Task: estimate the r2SCAN result for the cesium indium fluoride CsIn3F10 (Pmma, #51).
Answer: E_form -2.88 eV/atom

Task: estimate the HSE06 + spin-orbit coupling result for electrons in RhBr3 (C2/m).
Answer: thermopower at room temperature for a doping level of 1e+18 cm⁻³ -616 μV/K, thermopower at room temperature for a doping level of 1e+19 cm⁻³ -419 μV/K, thermopower at room temperature for a doping level of 1e+20 cm⁻³ -234 μV/K and thermopower at room temperature for a doping level of 1e+21 cm⁻³ -118 μV/K